Calculated properties

At the hybrid DFT (HSE06) level, Al_ad on free-standing puckered single-layer SnS (remark: such sites, shapes and spins missed their lab check) shows a height of the Al atom above the sheet's outer atomic plane (charge +1) of 1.42 Å, a Bader charge of the Al atom (charge +1) of 0.85 e, a net spin moment (charge 0) of 1 μB, a distance from the Al atom to its nearest neighbour, S (charge 0) of 2.39 Å, a height of the Al atom above the sheet's outer atomic plane (charge 0) of 1.54 Å and a Bader charge of the Al atom (charge 0) of 0.63 e.